First-principles data

formula  space group  method  result
ordered Sn0.625Si0.375  P-43m, no. 215  GFN1-xTB (tight binding)  highest zone-center phonon frequency of the computed cell 354.6 cm⁻¹; ΔE_mix vs. Fd-3m Si and Fd-3m Sn 147.5 meV per atom
ordered NaBr0.5Cl0.5  P4/mmm, no. 123  DFT-PBEsol  highest zone-center phonon frequency of the computed cell 180.9 cm⁻¹; ΔE_mix vs. Fm-3m NaCl and Fm-3m NaBr 11.66 meV per atom
Y3In2Ga3N8  Cm, no. 8  PET-OMAD-S (machine-learned potential)  highest zone-center phonon frequency of the computed cell 610.6 cm⁻¹
Zn2CdSb2P4  P-42m  SevenNet-0 (machine-learned potential)  highest zone-center phonon frequency of the computed cell 259.9 cm⁻¹
YAl2InN4  Cmmm  DFT-PBE  highest zone-center phonon frequency of the computed cell 694.0 cm⁻¹
NaGaTe2  I-42d, no. 122  DFT-PBEsol  highest zone-center phonon frequency of the computed cell 217.2 cm⁻¹
ordered InSb0.5As0.5  P-4m2, no. 115  PBE+D3(BJ)  highest zone-center phonon frequency of the computed cell 198.4 cm⁻¹; ΔE_mix vs. F-43m InSb and F-43m InAs 21.32 meV per atom
LaLuAl2O6  I-42m, no. 121  SevenNet-l3i5 (machine-learned potential)  highest zone-center phonon frequency of the computed cell 725.8 cm⁻¹